r2SCAN meta-GGA predicts that Ta2SrS6 [P-31m] has a harmonic mean of the directional hole effective masses of 0.686 m0 and a highest Γ-point phonon frequency of the simulation cell of 391.3 1/cm.
TASK gives CdSnS2 [P63mc] a harmonic mean of the directional hole effective masses of 0.980 m0.
r2SCAN+D3(BJ) predicts that HfV2MoO6 [R3] (remark: doubtful: the gap is so narrow that the bands may be inverted) has a harmonic mean of the directional hole effective masses of 4.465 m0.
TM predicts that AlGaCdSTeSe2 [P1] (remark: doubtful) has a harmonic mean of the directional hole effective masses of 0.763 m0.
r2SCAN+rVV10 predicts that ordered SnPtS3Te0.5Se0.5 [Cm] has a harmonic mean of the directional hole effective masses of 0.755 m0 and a SnPtS3Se–SnPtS3Te mixing energy (Pm endmembers as reference) of 1.345 meV/atom.
r2SCAN meta-GGA predicts that Mg4BeSe5 [I-4] has a harmonic mean of the directional hole effective masses of 0.528 m0.
DFT (PBEsol) predicts that KScTe2 [R3m] has a harmonic mean of the directional hole effective masses of 0.301 m0.
BEEF-vdW gives CaCs2H2F2 [I4/mmm] a harmonic mean of the directional hole effective masses of 1.582 m0, a Voigt–Reuss–Hill shear modulus of 12.22 GPa, an E_Hill of 30.50 GPa, a C11 of 50.57 GPa and a C12 of 13.62 GPa.
HSE06 hybrid DFT gives Ca2TlIO6 [R3] (remark: doubtful) a harmonic mean of the directional hole effective masses of 3.634 m0.
r2SCAN-L predicts that RhAuO2 [P6_3/mmc] (remark: doubtful) has a harmonic mean of the directional hole effective masses of 4.384 m0.
DFT (PBEsol) predicts that K3H2F [P-3m1] (remark: doubtful) has a harmonic mean of the directional hole effective masses of 2.240 m0.
r2SCAN+rVV10 gives BaCaBiTaO6 [Cm] a harmonic mean of the directional hole effective masses of 0.597 m0.